Relaxed structures from a DFT study of the reaction Si3H8* → SiH3SiHSiH3* + H* on Si-terminated C54-TiSi2(111) precovered with 3.7 N(CH3)2 per nm²

They can include metastable forms and reference structures, such as a clean host or a free molecule. Learned potentials proposed many of the starting structures, and made any amorphous part.

A slab (C10H30N5Si48Ti24), relaxed in rev-vdW-DF2 with the first 30 atoms held:
117
Lattice="11.8869 0 0 -3.2621 11.4608 0 0 0 25" pbc="T T F"
Si 0.07 2.651 6
Si 6.014 2.651 6
Si 2.945 6.471 6
Si 8.889 6.471 6
Si -0.123 10.292 6
Si 5.82 10.292 6
Si 3.042 1.896 6.934
Si 8.986 1.896 6.934
Si -0.026 5.716 6.934
Si 5.917 5.716 6.934
Si 2.849 9.536 6.934
Si 8.792 9.536 6.934
Ti 5.072 0.384 7.256
Ti 11.016 0.384 7.256
Ti 2.004 4.204 7.256
Ti 7.947 4.204 7.256
Ti -1.065 8.024 7.256
Ti 4.879 8.024 7.256
Ti -0.968 3.448 8.19
Ti 4.975 3.448 8.19
Ti 1.907 7.269 8.19
Ti 7.85 7.269 8.19
Ti -1.162 11.089 8.19
Ti 4.782 11.089 8.19
Si 1.062 1.936 8.512
Si 7.005 1.936 8.512
Si 3.937 5.757 8.512
Si 9.88 5.757 8.512
Si 0.868 9.577 8.512
Si 6.812 9.577 8.512
Si 0.914 5.021 9.444
Si 3.791 8.845 9.445
Si 3.99 1.201 9.453
Si 9.938 1.21 9.454
Si 6.876 5.027 9.462
Si -2.144 8.831 9.45
Si 2.931 3.454 9.72
Si 8.868 3.459 9.738
Si -0.14 7.275 9.714
Si 5.802 7.27 9.707
Si 2.726 11.105 9.743
Si 8.685 11.085 9.723
Si -0.043 2.706 10.574
Si 5.911 2.737 10.582
Si 2.808 6.498 10.58
Si 8.768 6.504 10.575
Si -0.233 10.365 10.578
Si 5.707 10.352 10.557
Ti 2.002 1.202 11.136
Ti 7.943 1.191 11.126
Ti -1.073 4.999 11.111
Ti 4.867 5.027 11.136
Ti 1.812 8.813 11.128
Ti 7.75 8.839 11.149
Ti 10.928 0.405 11.889
Ti 1.881 4.207 11.883
Ti -1.171 8.03 11.899
Ti 4.74 7.997 11.86
Ti 4.985 0.374 12.022
Ti 7.86 4.228 11.985
Si 9.933 2.713 12.205
Si 3.945 2.756 12.229
Si 0.853 6.511 12.218
Si 6.765 6.555 12.207
Si 3.826 10.341 12.209
Si -2.199 10.389 12.24
Si 6.288 2.365 12.929
Si 0.111 9.977 12.926
Si 9.111 6.398 12.95
Si 6.099 10.008 13.046
Si 0.341 2.504 13.144
Si 3.057 6.512 13.175
N 7.081 3.498 14.108
N 0.95 11.054 14.118
H 2.613 0.983 14.298
H 5.412 4.801 14.261
H 8.638 2.102 14.498
H 2.464 9.598 14.486
H 8.152 8.806 14.582
N 6.414 9.978 14.783
C 3.395 0.524 14.915
N 0.451 2.305 14.88
C 6.224 4.409 14.886
N 3.026 6.597 14.933
H 10.9 0.783 14.963
C 8.089 2.903 15.01
H 5.022 7.265 15.01
C 1.903 10.378 15.019
H 1.962 3.753 15.075
H 0.996 6.083 15.153
H 4.788 11.221 15.226
H 4.04 1.323 15.32
H 8.814 3.677 15.319
H 6.826 5.256 15.257
C 7.499 9.214 15.368
H 2.616 11.12 15.416
C -0.363 1.385 15.64
C 1.313 3.124 15.706
C 1.829 6.488 15.745
C 4.163 7.105 15.679
C 5.548 10.621 15.747
H 5.782 3.881 15.754
H -0.346 11.454 15.76
H 7.604 2.486 15.913
H 1.367 9.916 15.871
H 7.111 8.364 15.967
H 8.115 9.843 16.039
H 1.521 7.479 16.136
H 0.268 0.69 16.231
H 3.922 8.072 16.164
H 10.862 1.919 16.354
H 1.96 2.498 16.352
H 0.725 3.786 16.37
H 5.029 9.884 16.391
H 6.12 11.293 16.415
H 4.462 6.401 16.481
H 1.998 5.827 16.616
